DFT results

## NiRh2Mo3 (P-6m2, #187)
SevenNet-0 (machine-learned potential) results
elastic tensor component C44: 38.80 GPa
Poisson's ratio (Voigt–Reuss–Hill average): 0.456
longitudinal wave speed c_L in a polycrystal: 4.734 km/s
transverse elastic wave velocity in the polycrystal: 1.351 km/s
Debye temperature from elastic constants: 188.1 K

## TiSn2 (I4/mmm)
DFT-PBEsol results
enthalpy of formation: -0.21 eV per atom

## Nb7Cu (P4/mmm)
MACE-MPA-0 (machine-learned potential) results
lowest Γ-point phonon frequency excluding acoustic modes (imaginary reported as negative): 111.6 1/cm

## RuCoNiAl3 (P4mm), +1% biaxial strain in the (110) plane
DFT-r2SCAN results
cell parameter a: 2.934 Å
c: 8.595 Å
D_calc: 6.723 g/cm^3
average nearest-neighbour interatomic distance: 2.495 Å
shortest Ni–neighbor distance in the first coordination shell: 2.489 Å
distance from Ni to its farthest first-shell neighbor: 2.934 Å

## Al4Sr (I4/mmm, #139), on the lattice of SrMg4
DFT-HSE06 results
DOS within ~0.2 eV of E_F: 0.458 states/eV per atom

## Hg3BeS2Se2 (Fmm2, #42), +1% biaxial strain in the (001) plane
r²SCANh results
average volume per atom: 24.0 Å3/atom

## InTeS (Cmcm, #63), at 1.5 GPa
HISS results
lowest Γ-point phonon frequency excluding acoustic modes (imaginary reported as negative): -76.78 1/cm

## InGa2Sb2 (P-3m1, #164)
DFT-HSE06 results
calculated band gap E_g: 0.00 eV